Within DFT-HSE06, H_i^{0} in Cl4 F2 K2 Ru1 (#12) (36-atom simulation cell, with respect to the elemental phases) (remark: doubtful: it includes the strain energy of another functional's geometry) is found to have a formation energy E_f of 2.38 eV.
Within DFT-HSE06, Cd1 Se3 Zn2 (#156) is found to have a calculated maximum gap around the Fermi energy of 1.915 eV and a calculated gap between the highest occupied and lowest unoccupied levels of 1.915 eV.